Calculations on the reaction SiI* → I* + Si* on Si-terminated HfSi(210) (axes b < c < a) with harmonic transition-state theory on optB88-vdW//rev-vdW-DF2 (remark: the same calculation in rev-vdW-DF2 missed its lab check on barriers) yield a log10(k1/s⁻¹), forward step, T = 200 °C of 11.2, a log10(k1/s⁻¹), forward step, T = 300 °C of 11.4, a log10(k1/s⁻¹), forward step, T = 400 °C of 11.5 and a log10 of the backward rate constant in site⁻¹ s⁻¹ at 300 °C and unit coverages of 8.3.

With harmonic transition-state theory on r²SCAN+rVV10//rev-vdW-DF2, we obtain for Ru(acac)2(CO)2* → Ru(acac)(CO)2* + acac* (acac = acetylacetonate) on Ru(0001) with a preadsorbed NH layer of 3.8 per nm² (1.59 nm² cell, acac: acetylacetonate) (remark: the same calculation in rev-vdW-DF2 missed its lab check on clean surfaces' barriers; DFT didn't follow the whole path; may be too fast, as any rise to the separated fragments isn't counted) a log10(k1/s⁻¹), forward step, T = 200 °C of 5.4, a log10(k1/s⁻¹), forward step, T = 300 °C of 6.8 and a log10(k1/s⁻¹), forward step, T = 400 °C of 7.8.

With harmonic transition-state theory on RPBE//rev-vdW-DF2, we obtain for the dissociation of adsorbed Co(CH2CHCH2)(CO)3 into adsorbed Co(CH2CHCH)(CO)3 and H on Co/Si-terminated CoSi(100) with 5.1 preadsorbed I atoms per nm² (1.56 nm² cell) (remark: may be too fast, as any rise to the separated fragments isn't counted; the reactant is unbound in this method, so this means little) a log10(k1/s⁻¹), forward step, T = 200 °C of -29.9, a log10(k1/s⁻¹), forward step, T = 300 °C of -22.9 and a log10(k1/s⁻¹), forward step, T = 400 °C of -17.9.

Calculations on the reaction CH2OH* → HCHO* + H* on Ir(100) with harmonic transition-state theory on r²SCAN+rVV10//rev-vdW-DF2 (remark: the same calculation in rev-vdW-DF2 missed its lab check on barriers) yield a log10(k1/s⁻¹), forward step, T = 200 °C of 8.2, a log10(k1/s⁻¹), forward step, T = 300 °C of 9.0, a log10(k1/s⁻¹), forward step, T = 400 °C of 9.6 and a log10 of the backward rate constant in site⁻¹ s⁻¹ at 300 °C and unit coverages of 3.0.

With harmonic transition-state theory on RPBE//rev-vdW-DF2, we obtain for BF* + H* → HF* + B* on Rh(100) a lg(kf/s⁻¹) at 200 °C, site-normalised, unit coverages of -8.1, a lg(kf/s⁻¹) at 300 °C, site-normalised, unit coverages of -4.4, a lg(kf/s⁻¹) at 400 °C, site-normalised, unit coverages of -1.8 and a log10 of the backward rate constant in site⁻¹ s⁻¹ at 300 °C and unit coverages of 5.4.

With harmonic transition-state theory on r²SCAN+rVV10//rev-vdW-DF2, we obtain for the reaction Al(CH3)2* + ZrI4* → Al(CH3)2I* + ZrI3* on D0₂₃-structured ZrAl3(110) with Al termination (remark: the same calculation in rev-vdW-DF2 missed its lab check on barriers; close to its periodic image, so may depend on the cell's size; only an estimate, as no saddle converged) a lg(kf/s⁻¹) at 200 °C, site-normalised, unit coverages of 5.4, a lg(kf/s⁻¹) at 300 °C, site-normalised, unit coverages of 6.6, a lg(kf/s⁻¹) at 400 °C, site-normalised, unit coverages of 7.3 and a log10 of the backward rate constant in site⁻¹ s⁻¹ at 300 °C and unit coverages of 9.5.

With harmonic transition-state theory on rev-vdW-DF2, we obtain for the decomposition of *CH3NH2 to *CH3 and *NH2 over ScSi(010) terminated by both Sc and Si (lattice constants c < a < b) (remark: this method missed its lab check on barriers) a log10(k1/s⁻¹), forward step, T = 200 °C of -0.4, a log10(k1/s⁻¹), forward step, T = 300 °C of 1.9, a log10(k1/s⁻¹), forward step, T = 400 °C of 3.6, a log10 of the backward rate constant in site⁻¹ s⁻¹ at 300 °C and unit coverages of -9.2 and a log10 of the reaction probability per incident gas molecule at 300 °C of -4.4.

With harmonic transition-state theory on optB88-vdW//rev-vdW-DF2, we obtain for Si2H6_ads + Cl_ads → SiH3SiH2_ads + HCl_ads on the NiSi(010) surface (axes b < a < c) terminated by both Ni and Si (remark: the same calculation in rev-vdW-DF2 missed its lab check on barriers; an adsorbate has partly split; the barrier may be far too high, as the path may not begin at the reactant's lowest pose) a lg(kf/s⁻¹) at 200 °C, site-normalised, unit coverages of 0.0, a lg(kf/s⁻¹) at 300 °C, site-normalised, unit coverages of 2.3 and a lg(kf/s⁻¹) at 400 °C, site-normalised, unit coverages of 4.0.